Calculated properties

formula, symmetry, system, theory, result
BeCd2ZnAs8, P-1, -, r2SCAN+rVV10, V/N 23.8 Å³/atom
Al₄SnGeTe₂, I4̄2m, -, r2SCAN+rVV10, theoretical E_gap 0.77 eV
LuOF (2 1 1) surface, F4̄3m, -, r2SCAN, surface formation energy 1.24 J m-2
YSb3Se6, Pm, -, r2SCAN, theoretical min. direct gap 1.21 eV
LaPtO, Cmcm, gap: HSE06, "r2SCAN, with independent particles", thickness for OD 3 at 193 nm 78 nm; thin-film refractive index (n) at λ = 193 nm 1.74; Im(ñ) of the film at 193 nm 1.37
Sr₃NdGe₄O₁₂, P4/mmm, -, "r2SCAN+rVV10, for the best-conducting or the mean polarisation", threshold energy for interband transitions to give ε″ = 1 (most conductive or averaged polarisation) 5.70 eV; lowest plasmon energy ħω_p (highest-conductivity or averaged polarization) 1.68 eV
TiNb₆Al (415̄0) surface, R3̄m, -, PBEsol, surface formation energy 2.43 J m-2
Si₂Te₃, P1, "temperature: 600, bands: hse06, carriers: electrons, doping: 19", "AMSET without the carriers' screening of phonons (r2SCAN's bands fitted to HSE06's, with spin-orbit coupling)", "AMSET thermopower at n = 10¹⁹ cm⁻³ and T = 600 K -488 uV/K; (S²σ)_max (n-type, T = 600 K, AMSET) 3.9 μW/(cm K²); AMSET power factor at 600 K and optimal electron doping along the most favourable axis 5.7 μW/(cm K²); AMSET n-type PF_best/PF_worst at 600 K and the optimal doping for the best axis 2.5; maximum figure of merit zT under electron doping at 600 K using an assumed lattice thermal conductivity 0.22"